Computed values

Praseodymium at the tungsten position in hexagonal WS2 (P-6m2, hexagonal) (site 1a at 0 0 0) was studied in r²SCAN+rVV10 with HSE06 band edges (remark: further charges may be stable), where its zero-phonon line for electron capture in charge state 0 equals 1.40 eV, its relaxation energy for electron capture in charge state 0 equals 0.03 eV, its Eem (radiative e⁻ capture, initial charge 0) equals 1.37 eV and its 300 K emission peak width (FWHM) for capture of a CBM electron by the 0 charge state equals 0.09 eV.
Within r²SCAN+rVV10 with HSE06 band edges, chlorine at the sulfur position in monoclinic P2N6H10S (P2_1/c, monoclinic) is found to have a ZPL for capture of a valence-band hole (initial charge state 0) of 2.86 eV, a Franck–Condon relaxation energy on hole trapping by the 0 charge state of 2.40 eV, a mean energy of the phonons coupled to hole capture by a centre of charge 0 of 54 meV, a HR factor S, lower limit (h⁺ capture, charge state 0) of 44.7 and a crossing-point barrier for nonradiative multiphonon hole capture by the center in charge state 0 of 0.02 eV.
A vacancy on the nitrogen sublattice in triclinic C10H6N2O4 (P-1, triclinic) (site 2i at 0.42 0.03 0.19) was studied in r²SCAN+rVV10 with HSE06 band edges, where its ZPL for capture of a valence-band hole (initial charge state -1) equals 2.35 eV, its Franck–Condon relaxation energy on hole trapping by the -1 charge state equals 0.39 eV, its mean energy of the phonons coupled to hole capture by a centre of charge -1 equals 98 meV, its crossing-point barrier for nonradiative multiphonon hole capture by the center in charge state -1 equals 2.46 eV, its emission maximum assuming radiative hole capture by a center of charge -1 equals 1.96 eV and its spectral width of the emission at T = 300 K (h⁺ capture, initial q = -1) equals 0.47 eV.
A vacancy on the antimony sublattice in cubic K3Sb (Fm-3m, cubic) was studied in r²SCAN+rVV10 with HSE06 band edges, where its zero-phonon line for electron capture in charge state +2 equals 0.78 eV, its relaxation energy for electron capture in charge state +2 equals 0.29 eV, its mean phonon energy ħω for electron capture at q = +2 equals 14 meV, its lower bound on the Huang–Rhys factor S for electron capture in charge state +2 equals 20.8, its classical activation energy for non-radiative electron capture by a centre of charge +2 equals 0.20 eV and its Eem (radiative e⁻ capture, initial charge +2) equals 0.49 eV.